First-principles data

At the r2SCAN level, Rb5P3O10 [C2/c] shows an energy of formation of -2.43 eV/atom.
According to r2SCAN, Mg<sub>14</sub>ZrSn [Amm2, No. 38] has an energy of formation of -0.03 eV/atom.
According to r2SCAN, AgMgUS<sub>4</sub> [Imma, No. 74] has an energy of formation of -1.30 eV/atom.
At the r2SCAN level, NbCo3 [R-3m] shows an energy of formation of -0.02 eV/atom. Measurements on NbCo3 (phase not stated) find a formation enthalpy of -0.153 eV/atom (298 K).
At the r2SCAN level, Co<sub>2</sub>Ni<sub>5</sub>Cu<sub>2</sub> [C2/m, No. 12] shows an energy of formation of 0.04 eV/atom.
According to r2SCAN, Fe<sub>2</sub>Co<sub>3</sub>Pt<sub>2</sub> [C2/m, No. 12] has an energy of formation of -0.12 eV/atom.
At the r²SCAN+U+rVV10 level, Rb<sub>3</sub>Ag<sub>2</sub>NiCl<sub>8</sub> [P-3m1, No. 164] shows an energy of formation of -1.32 eV/atom.
According to r2SCAN, Y2Pd4Ga3 [Cmce] has an energy of formation of -0.88 eV/atom.